HSE06 run on CdS5SeZn5 (space group P3m1, trigonal) finished: calculated E_g = 2.37 eV
PBEsol run on CaCu2SSe (space group C2/m, monoclinic) (remark: doubtful) finished: ε(0) = 14.5
HSE06 run on As2B3In2P3 (space group R3m, rhombohedral) finished: calculated E_g = 0.00 eV
MACE-MPA-0 (machine-learned potential) run on TlCdSbCl6 (space group P312) finished: V/N = 33.9 Å^3/atom